Within r2SCAN, Pd9Ge2Te6 in Cm, #8 is found to have a theoretical band gap of 0.00 eV.
When Dy2O3 (Ia-3) is measured, the band gap is 5.0 eV. Within HSE06, dysprosium oxide in P3m1, #156 (remark: 4f levels left out) is found to have a theoretical band gap of 4.64 eV.